DFT results

formula & space group & functional & computed energy band gap [eV] \\
\hline
Sn$_{3}$S$_{2}$Se$_{4}$ & Cm & PBE+D3(BJ) & 0.57 \\